Calculated properties

We ran DFT-LDA on Ta3Cr2Mn [Cmmm, no. 65] (remark: doubtful: it includes the strain energy of another functional's geometry) and found that its ΔH_mix relative to Cr5Mn (Cmmm) and Ta5Mn (Cmmm) is -103.0 meV atom⁻¹.